Simulation summary

(24-1) WHg2O4 surface (C2/c) | r2SCAN meta-GGA | surface energy γ: 0.32 J m⁻²
NbNiOs (Pnma), (210) surface, no spin | r2SCAN meta-GGA | surface energy γ: 2.54 J m⁻²
(001) GeSe2 surface (Fdd2) | r²SCAN+rVV10 | surface energy γ: 0.31 J m⁻²
(100) AuKS surface (Ccc2) | r2SCAN meta-GGA (remark: may be polar) | surface energy γ: 0.42 J m⁻²
(021) CoFe5B2 surface (Pmn21) | r2SCAN meta-GGA | surface energy γ: 2.59 J m⁻²
(010) Si2O3Se surface (Ima2) | r²SCAN+rVV10 | surface energy γ: 1.25 J m⁻²
(001) Al2KGeAs surface (P2/m) | r²SCAN+rVV10 (remark: may be polar) | surface energy γ: 0.90 J m⁻²
(10-12) Sc4AsSe3 surface (P-3m1) | DFT (PBEsol) | surface energy γ: 1.06 J m⁻²
(201) Mo3B2 surface (P4/mbm) | r2SCAN meta-GGA | surface energy γ: 2.82 J m⁻²
Zn2GeSiSb4 (I-4), (211) surface | r2SCAN meta-GGA | surface energy γ: 0.64 J m⁻²
(110) Sr2C3 surface (I-43d) | r2SCAN meta-GGA | surface energy γ: 0.65 J m⁻²
(001) stannite SnZnAg2S4 surface | r2SCAN meta-GGA | surface energy γ: 0.38 J m⁻²
(110) MoZnO4 surface (I-4) | r2SCAN meta-GGA | surface energy γ: 0.38 J m⁻²
(211) AuCu3-type In3Sc surface | r2SCAN meta-GGA | surface energy γ: 0.75 J m⁻²
(001) Li2Si2O5 surface (Pbcn) | r2SCAN meta-GGA | surface energy γ: 0.48 J m⁻²
(22-43) SnFe8 surface (R-3) | r2SCAN meta-GGA | surface energy γ: 2.04 J m⁻²